According to r2SCAN+rVV10, olivine-type Mg2SnSe4 has a volume of 25 Å3/atom.
According to PBEsol, cristobalite-like BPO4 has an isochoric thermal pressure coefficient γV at room temperature calculated with PBEsol of 1.00 MPa/K and an axial CTE spread (three axes, 300 K, PBEsol) of 11.3 ppm/K.